Calculated properties

Formula  Case  Theory  Remark  Result
short-circuited Cu/PbTiO3/Cu heterostructure (tetragonal P4mm film, all layers (001)-oriented)  17 cation planes thick, ending in PbO, fcc Cu strained to fit the film, abrupt single-domain model  RPBE on r2SCAN+rVV10 geometries  not checked against measurements; the electrode is strained by up to 8.7%; a band edge is near the Fermi level in r2SCAN+rVV10, so carriers may spill into the film  through-thickness electric field in the film (positive along P, negative against it) -3.2 MV/cm
zero-bias junction of FE Hf0.5Zr0.5O2(001) (Pca2_1) with Ti-terminated TiN(111) on both sides  8 cation planes thick, ordered alloy, rock-salt TiN strained to fit the film, abrupt single-domain model, polarization counted from cubic fluorite, with 1 O added for each outermost cation at its top interface, polarized toward the top interface  RPBE on r2SCAN+rVV10 geometries  not checked against measurements; a band edge is near the Fermi level in r2SCAN+rVV10, so carriers may spill into the film  through-thickness electric field in the film (positive along P, negative against it) -2.9 MV/cm
shorted capacitor of monoclinic (P21/c) HfO2 (001) between Si-ended CoSi2(001) electrodes  8 cation planes thick, clamped to the polar phase's lattice, twofold axis a along the polar phase's long axis, fluorite-type CoSi2 strained to fit the film, abrupt single-domain model  LDA on r2SCAN+rVV10 geometries  not checked against measurements; the electrode is strained by up to 5.6%  through-thickness electric field in the film (absolute value) 0.0 MV/cm
Pca2_1 ZrO2(001) ferroelectric capacitor with CoAl(110) top and bottom electrodes in short circuit  8-cation-layer monodomain film, abrupt interfaces, CsCl-type CoAl electrodes strained to match, cubic fluorite as the polarization reference  LDA on r2SCAN+rVV10 geometries  not checked against measurements; the electrode is strained by up to 6.5%; sensitive to spin  through-thickness electric field in the film (positive along P, negative against it) 4.0 MV/cm
MFM capacitor at 0 V (ferroelectric: Pca21 HfO2 (111), both electrodes: Cu (111))  monodomain ferroelectric 6 cation layers thick, fcc Cu strained to be commensurate with it, sharp interfaces, zero of polarization at cubic fluorite  RPBE on r2SCAN+rVV10 geometries  not checked against measurements; the electrode is strained by up to 6.2%; an electrode reconstructed  through-thickness electric field in the film (positive along P, negative against it) -1.0 MV/cm
short-circuited metal-insulator-metal stack (metal: Al(111), insulator: wurtzite Al0.67Sc0.33N(0001))  8 cation planes thick, ordered alloy with zigzag chains of the rarer cation, fcc Al strained to fit the film, abrupt single-domain model, with 1/3 H added for each outermost cation at its top interface, polarized toward the top interface  r2SCAN+rVV10  not checked against measurements; an electrode reconstructed  through-thickness electric field in the film (positive along P, negative against it) 0.4 MV/cm
zero-bias MIM junction of FE Hf0.5Zr0.5O2(001) (Pca2_1) with W(110) on both sides  8 cation planes thick, ordered alloy, bcc W strained to fit the film, abrupt single-domain model, polarization counted from cubic fluorite, with 1 O removed for each outermost cation at its top interface, polarized toward the top interface  r2SCAN+rVV10  not checked against measurements  through-thickness electric field in the film (positive along P, negative against it) -5.1 MV/cm
(0001)-oriented wurtzite Al0.67Sc0.33N between short-circuited titanium-terminated TiN(111) electrodes  10 cation layers thick, ordered alloy with minority cations in zigzag chains, rock-salt TiN strained to match the film, abrupt interfaces, single domain  TASK on r2SCAN+rVV10 geometries  not checked against measurements; the electrode is strained by up to 5.6%  through-thickness electric field in the film (positive along P, negative against it) 5.3 MV/cm
zero-bias MIM junction of FE Hf0.5Zr0.5O2(111) (Pca2_1) with Ru(0001) on both sides  6 cation planes thick, ordered alloy, hcp Ru strained to fit the film, abrupt single-domain model, polarization counted from cubic fluorite, with 1/4 O removed for each outermost cation at its top interface, polarized away from the top interface  RPBE on r2SCAN+rVV10 geometries  not checked against measurements  through-thickness electric field in the film (positive along P, negative against it) 2.3 MV/cm
a shorted capacitor of polar (Pca21) Hf0.5Zr0.5O2 (001) between Mo(110) electrodes  8 cation planes thick, ordered alloy, bcc Mo strained to fit the film, abrupt single-domain model, polarization counted from cubic fluorite, with La in place of all the outermost cations and 1/2 O removed for each outermost cation at its top interface, polarized toward the top interface  PBEsol on r2SCAN+rVV10 geometries  not checked against measurements  through-thickness electric field in the film (positive along P, negative against it) -0.3 MV/cm
a shorted capacitor of polar (Pca21) Hf0.5Zr0.5O2 (001) between NbN(110) electrodes  8 cation planes thick, ordered alloy, rock-salt NbN strained to fit the film, abrupt single-domain model, polarization counted from cubic fluorite  LDA on r2SCAN+rVV10 geometries  not checked against measurements  through-thickness electric field in the film (positive along P, negative against it) -6.9 MV/cm
a shorted capacitor of wurtzite ZnO (0001) between Ir(111) electrodes  8 cation planes thick, fcc Ir strained to fit the film, abrupt single-domain model  r2SCAN+rVV10  not checked against measurements; carriers spilled into the film in r2SCAN+rVV10, so barriers and fields reflect a pinned band edge, not the interface  through-thickness electric field in the film (positive along P, negative against it) 5.1 MV/cm